Calculated properties

[DFT (r2SCAN)] trigonal ordered Cd0.5Hg0.5S (11-20) [No. 156], 8.4 Å thick film (remark: doubtful: it includes the strain energy of another functional's geometry): specific surface energy = 0.30 J/m^2
[Stillinger-Weber (force field)] orthorhombic ordered ZnS0.8Se0.2 (100) [No. 44], 7.7 Å thick film: specific surface energy = 1.12 J/m^2